| compound | space group | functional | density [g/cm³] | energy above competing phases [meV/atom] | cohesive energy [eV/atom] | states at Fermi level [per eV per atom] |
|---|---|---|---|---|---|---|
| VTi$_4$N$_4$ | No. 87 | r2SCAN | 5.35 | 25 | 6.45 | 0.35 |